Calculated properties

r2SCAN run on BaAu2In2 (I4/mmm, no. 139) finished: theoretical density = 9.637 g/cm³, mean nearest-neighbour distance = 2.977 Å, lattice parameter along the a axis = 4.660 Å, c-axis length = 12.08 Å, average of the 4 shortest interatomic distances from the In site = 2.832 Å
PET-OMat-S (machine-learned potential) run on Hg2GeSiAs4 (I-4) finished: formation energy = 0.0 eV atom⁻¹
HSE06 run on WAu5 (Cmmm) finished: θ_D from elastic constants = 193.6 K
PET-MAD-S 1.6 (machine-learned potential) run on Ti3MoAl2 (P-3m1, no. 164) finished: frequency of the lowest Γ-point optical mode (negative values denote imaginary frequencies) = 147.9 cm-1
PBEsol run on HfSnO4 (C2/m, no. 12) finished: average volume per atom = 14 Å^3/atom
PET-OMAD-S+D3(BJ) (machine-learned potential) run on R-niobium(V) oxide finished: max. Γ phonon freq. (computed cell) = 865.6 cm-1
r2SCAN run on SbScO3 (R3m, no. 160) finished: average volume per atom = 15 Å^3/atom
SevenNet-0 (machine-learned potential) run on Zn2ZrO4 (Imma, no. 74) finished: average volume per atom = 12 Å^3/atom
PBEsol run on ordered W0.5Mo0.5Si (P-6m2, no. 187) finished: elastic stiffness constant C13 = 197.1 GPa, elastic stiffness constant C33 = 406.1 GPa, elastic stiffness constant C44 = 201.2 GPa, directionally averaged bare plasma frequency = 3.795 eV, intraband plasma frequency ω_p (E ∥ ab) = 3.656 eV, c-axis Drude plasma frequency = 4.060 eV
HISS run on SnPb5Si2 (Amm2, no. 38) finished: calculated energy band gap = 0.0 eV
LDA run on BaIr2As2 (I4/mmm, no. 139) finished: formation energy = -0.6 eV atom⁻¹
EAM (force field) run on Pd2Ag3 (C2/m, no. 12) (remark: without LO-TO splitting) finished: highest phonon wavenumber at q = 0 (without LO–TO splitting) = 180 cm-1
r2SCAN+D3(BJ)-ATM run on GaTaO4 (gallium tantalate) (F-43m, no. 216) finished: relative permittivity ε_r (electronic contribution, averaged over directions) = 2.247, long-wavelength refractive index n_∞ averaged over polarisation directions = 1.499, n_e − n_o = 0.000
HSE06 run on SrAg2Al3 (P6/mmm) (remark: without LO-TO splitting) finished: highest phonon wavenumber at q = 0 (without LO–TO splitting) = 341 cm-1
PBEsol run on LaHgAsO (P4/nmm, no. 129) finished: average volume per atom = 20 Å^3/atom
rMS-RPBEl run on Mg5Se2Te3 (I-4m2) finished: electron effective mass = 0.21 m0
HISS run on Ca2Pd (I4/mmm) finished: avg. Fermi velocity v_F = 6.934 10⁵ m/s
r2SCAN run on Pb2CaS3 (P-3m1) finished: frequency of the lowest Γ-point optical mode (negative values denote imaginary frequencies) = 43.13 cm-1, lattice thermal conductivity at 300 K, averaged over x, y and z = 1.555 W/(m K), phonon thermal conductivity κ_ph in the plane normal to c at 300 K = 1.574 W/(m K), lattice contribution to the c-axis thermal conductivity at 300 K = 1.517 W/(m K), mean phonon thermal conductivity κ_ph at 300 K, excluding phonon-isotope scattering = 1.558 W/(m K)
PET-MAD-S 1.6 (machine-learned potential) run on W2TiSi2C5 (R3m), +3% uniaxial strain along [0001], other dimensions held (remark: without LO-TO splitting) finished: highest phonon wavenumber at q = 0 (without LO–TO splitting) = 740 cm-1
PBEsol run on Ba3Ti2O7 (I4/mmm) (remark: without LO-TO splitting) finished: highest phonon wavenumber at q = 0 (without LO–TO splitting) = 606 cm-1
WC run on NaHf2N3 (P-3m1) finished: calculated energy band gap = 1.9 eV
PBEsol run on CsYSnCl6 (P312, no. 149), -2.25% isotropic strain within the (0001) plane finished: calculated energy band gap = 3.9 eV
LDA run on NiPt5Fe2 (I4/mmm, no. 139), -1.2% isotropic strain within the (001) plane finished: net spin moment = 1.1 Bohr magnetons per atom
HSE06 run on BaPdTe2O6 (C2/c, no. 15) finished: calculated lowest direct bandgap = 3.509 eV